Calculated properties

[DFT-r2SCAN] La3Co2Al3 (C2/m): G = 31 GPa, tensile modulus = 81 GPa
[DFT-HSE06] Ca7PbTi8O24 (I-4m2): calculated bandgap energy = 3.47 eV
[the study of a defect (r2SCAN, against HSE06's band edges)] Bi7Ta3O18 (P1), Co_{i} defect: defect formation energy for a midgap Fermi level, minimized over the allowed atomic chemical potentials = 0.88 eV, energy to form the interstitial from its elemental reservoir at a mid-gap Fermi level = 0.58 eV
[DFT-r2SCAN] GdZn3 (Pnma): magnetic moment per atom = 1.88 μB/atom
[DFT-r2SCAN] CuGe12Si16P3 (P1), Ag_{i} defect (remark: may include the filling of a band, with the framework broken): single-atom silver binding energy in the host = -2.24 eV
[DFT-r2SCAN] Zr3TiAs4 (Pm-3m): magnetic moment per atom = 0.00 μB/atom
[r2SCAN+rVV10] NbRhGe (210) surface (Pnma): work function Φ = 4.67 eV
[DFT-r2SCAN] HfZrCN (R3m): mean atomic volume = 12.3 A^3/atom